Compound  Symmetry  Case  Functional  Result
K2TiWN4  I-4  temperature: 300, bands: hse06, carriers: holes, doping: 19  AMSET (r²SCAN's bands fitted to HSE06's, with spin-orbit coupling)  AMSET-predicted Seebeck coefficient α at n_h = 10¹⁹ cm⁻³ and T = 300 K 314 uV/K
rhombohedral HgSrO2  R-3m, no. 166  temperature: 300, bands: hse06, carriers: holes, doping: 19  AMSET (r²SCAN's bands fitted to HSE06's, with spin-orbit coupling)  AMSET-predicted Seebeck coefficient α at n_h = 10¹⁹ cm⁻³ and T = 300 K 336 uV/K; AMSET power factor S²σ at optimal hole doping at 300 K 6.0 μW/(cm K²); dimensionless figure of merit at 300 K, optimized over hole concentration, for an assumed phonon thermal conductivity 0.15
Ga2Al4O9  P-3c1  temperature: 300, bands: hse06, carriers: holes, doping: 19  AMSET (r²SCAN's bands fitted to HSE06's, with spin-orbit coupling)  AMSET-predicted Seebeck coefficient α at n_h = 10¹⁹ cm⁻³ and T = 300 K 514 uV/K
monoclinic ICl  P21/c, no. 14  -  AMSET (r²SCAN's bands fitted to HSE06's, with spin-orbit coupling)  AMSET-predicted Seebeck coefficient α at n_h = 10¹⁹ cm⁻³ and T = 300 K 498 uV/K; Fröhlich scattering rate for holes in the pristine material at 300 K 243.9 per ps; relative contribution of polar optical phonons to hole scattering in the pure crystal at 300 K 91 %
tetragonal PdBe2S3  P-4m2, no. 115  -  AMSET (r²SCAN's bands fitted to HSE06's, with spin-orbit coupling)  AMSET-predicted Seebeck coefficient α at n_h = 10¹⁹ cm⁻³ and T = 300 K 354 uV/K; hole conductivity σ_p from AMSET (10¹⁹ holes/cm³, 300 K) 33 S/cm; μ_h (p = 10¹⁹ cm⁻³, 300 K, AMSET) 21 cm2/V·s; relative contribution of polar optical phonons to hole scattering in the pure crystal at 300 K 96 %
monoclinic TeO2  P21/c, no. 14  temperature: 300, bands: hse06, carriers: holes, doping: 19  AMSET (r²SCAN's bands fitted to HSE06's, with spin-orbit coupling)  AMSET-predicted Seebeck coefficient α at n_h = 10¹⁹ cm⁻³ and T = 300 K 281 uV/K; AMSET power factor S²σ at optimal hole doping at 300 K 6.7 μW/(cm K²); dimensionless figure of merit at 300 K, optimized over hole concentration, for an assumed phonon thermal conductivity 0.14
monoclinic Pt2PdS6  P21/c, no. 14  temperature: 300, bands: hse06, carriers: holes, doping: 19  AMSET (r²SCAN's bands fitted to HSE06's, with spin-orbit coupling)  AMSET-predicted Seebeck coefficient α at n_h = 10¹⁹ cm⁻³ and T = 300 K 486 uV/K
Zn2GeS4  I-4  temperature: 300, carriers: holes, doping: 19  AMSET in r²SCAN with spin-orbit coupling  AMSET-predicted Seebeck coefficient α at n_h = 10¹⁹ cm⁻³ and T = 300 K 387 uV/K
hexagonal YHPo  P-6m2, no. 187  temperature: 300, bands: hse06, carriers: holes, doping: 19  AMSET (r²SCAN's bands fitted to HSE06's, with spin-orbit coupling)  AMSET-predicted Seebeck coefficient α at n_h = 10¹⁹ cm⁻³ and T = 300 K 222 uV/K
monoclinic Be2ZnS3  Cc, no. 9  -  AMSET (r²SCAN's bands fitted to HSE06's, with spin-orbit coupling)  AMSET-predicted Seebeck coefficient α at n_h = 10¹⁹ cm⁻³ and T = 300 K 323 uV/K; hole conductivity σ_p from AMSET (10¹⁹ holes/cm³, 300 K) 53 S/cm; Fröhlich scattering rate for holes in the pristine material at 300 K 33.1 per ps; relative contribution of polar optical phonons to hole scattering in the pure crystal at 300 K 87 %
monoclinic KSbS2  C2/c, no. 15  temperature: 300, bands: hse06, carriers: holes, doping: 19  AMSET (r²SCAN's bands fitted to HSE06's, with spin-orbit coupling)  AMSET-predicted Seebeck coefficient α at n_h = 10¹⁹ cm⁻³ and T = 300 K 280 uV/K; AMSET power factor S²σ at optimal hole doping at 300 K 3.9 μW/(cm K²); dimensionless figure of merit at 300 K, optimized over hole concentration, for an assumed phonon thermal conductivity 0.10
rhombohedral Be4ZnSe5  R3m, no. 160  temperature: 300, bands: hse06, carriers: holes, doping: 19  AMSET (r²SCAN's bands fitted to HSE06's, with spin-orbit coupling)  AMSET-predicted Seebeck coefficient α at n_h = 10¹⁹ cm⁻³ and T = 300 K 248 uV/K